Computed values

In the lab, TiO2 (rutile, P42/mnm) shows an electron affinity of 4 eV (single crystal, derived from Au barrier height, assuming effective mass 9 m0, Au Schottky barrier). According to GGA-PBE, the (001) surface of baddeleyite-type TiO2 [P21/c] (4.9 Å film) has an electron affinity (EA) of 4.72 eV. According to HSE06, a neutral S-on-Zr antisite in a sheet of ZrS2 (under -0.75% of biaxial strain in its plane, 36-atom cell) (remark: doubtful) has an electron affinity (EA) of 4.98 eV. According to r²SCAN, the (001) surface of AgReO4 [I41/a] (11.6 Å film) has an electron affinity (EA) of 4.94 eV. According to HSE06@PBE, the (11-20) surface of CuPt-ordered Ga2PAs (3.9-Å-thick slab) has an electron affinity (EA) of 3.41 eV.